Task: estimate the TASK result for Sn2WMo2S10 [P1].
Answer: calculated largest eigenvalue gap in the neighborhood of the Fermi level 0.493 eV and calculated HOMO-LUMO energy gap ΔEHL 0.493 eV

Q: What does optB88-vdW give for a Ti(Ta) center in Ta2Pd9Zn [P4/mmm] (1 in 8) (remark: doubtful)?
A: The electronic DOS in a window of about ±0.4 eV centered on the Fermi energy is 0.259 states/eV per atom.